Simulation summary

α-Al2O3 [R-3c], N on O's site next to Zn on Al's site, charge -1, spin 1/2, about C1 symmetry
functional: DD-PBE0 on HSE06 geometries
net spin on all the Al atoms: 0.00 electrons
net spin on all the N atoms: 0.81 electrons
net spin on all the O atoms: 0.14 electrons
net spin on all the Zn atoms: 0.04 electrons

wurtzite aluminum nitride, hydrogen interstitial next to an yttrium atom occupying an aluminum lattice site (H_i–Y_Al), charge 0, spin 1/2, about Cs symmetry
functional: r2SCAN on HSE06 geometries
remark: this charge is never the stable one
net spin on all the Al atoms: 0.06 electrons
net spin on all the H atoms: 0.51 electrons
net spin on all the N atoms: 0.42 electrons
net spin on all the Y atoms: 0.02 electrons